Calculated properties

## rutile germanium dioxide [P42/mnm], vacancy-N pair (VO–NO), charge +2, spin 1/2, about C2v symmetry, nucleus: Ge with 4 O at 1.76 to 1.88 Å and 1 N at 1.86 Å, 1.86 Å from the atom with the most spin, mean of 2 alike
PBEsol on HSE06 geometries results
remark: the isotropic part lacks core polarization
isotropic hyperfine coupling A_iso of the ⁷³Ge nucleus: 20.0 MHz
uniaxial part (A∥ − A_iso)/2 of the Ge-73 hyperfine tensor: 0.36 MHz

## zinc blende GeSi [F-43m], Si vacancy (VSi), an ordered alloy, charge +1, spin 1/2, about C3v symmetry, nucleus: Ge with 4 Si at 2.40 to 2.41 Å, 4.0 Å from the atom with the most spin, mean of 3 alike
r2SCAN on HSE06 geometries results
remark: sensitive to the k-mesh; the isotropic part lacks core polarization
isotropic hyperfine coupling A_iso of the ⁷³Ge nucleus: -10.2 MHz
uniaxial part (A∥ − A_iso)/2 of the Ge-73 hyperfine tensor: -2.24 MHz

## diamond cubic Si [Fd-3m], Ge on Si's site next to Zn on Si's site, charge 0, spin 1, about Cs symmetry, nucleus: Ge with 3 Si at 2.37 to 2.40 Å and 1 Zn at 2.50 Å, part of the defect and with the most spin
DFT-HSE06 results
remark: the ground state is unsure; the isotropic part lacks core polarization
isotropic hyperfine coupling A_iso of the ⁷³Ge nucleus: -17.8 MHz
uniaxial part (A∥ − A_iso)/2 of the Ge-73 hyperfine tensor: -7.59 MHz

## germanium-I, single vacancy (VGe), at the measured lattice, charge -1, spin 1/2, about Cs symmetry, nucleus: Ge with 4 Ge at 2.45 to 2.47 Å, 4.2 Å from the atom with the most spin, mean of 2 alike
PBEsol on HSE06 geometries results
remark: probably depends on the cell's size; sensitive to the k-mesh; rough, as it's sensitive to the k-mesh; the isotropic part lacks core polarization
isotropic hyperfine coupling A_iso of the ⁷³Ge nucleus: -6.17 MHz
uniaxial part (A∥ − A_iso)/2 of the Ge-73 hyperfine tensor: -1.84 MHz

## low quartz (silica), Ge-C pair (GeSi–CSi), charge +1, spin 1/2, about C1 symmetry, nucleus: Ge with 4 O at 1.71 to 1.82 Å, part of the defect, 4.14 Å from the atom with the most spin
DD-PBE0 on HSE06 geometries results
remark: the isotropic part lacks core polarization
isotropic hyperfine coupling A_iso of the ⁷³Ge nucleus: 0.06 MHz
uniaxial part (A∥ − A_iso)/2 of the Ge-73 hyperfine tensor: -0.04 MHz

## alpha-alumina [R-3c], Ge-on-Al substitution (GeAl), charge -2, spin 1/2, about C3 symmetry, nucleus: Ge with 3 O at 2.05 Å, part of the defect and with the most spin
DFT-HSE06 results
remark: this charge is never the stable one; the isotropic part lacks core polarization
isotropic hyperfine coupling A_iso of the ⁷³Ge nucleus: 35.0 MHz
uniaxial part (A∥ − A_iso)/2 of the Ge-73 hyperfine tensor: -43.7 MHz

## β-silicon nitride [P63/m], Ge-on-N substitution (GeN), charge +2, spin 1/2, on the N site with 3 Si at a mean 1.73 Å, about C1 symmetry, nucleus: Ge with 1 N at 2.07 Å and 3 Si at 2.23 to 2.35 Å, part of the defect and with the most spin
PBEsol on HSE06 geometries results
remark: this charge is never the stable one; the isotropic part lacks core polarization
isotropic hyperfine coupling A_iso of the ⁷³Ge nucleus: 10.7 MHz
uniaxial part (A∥ − A_iso)/2 of the Ge-73 hyperfine tensor: -24.3 MHz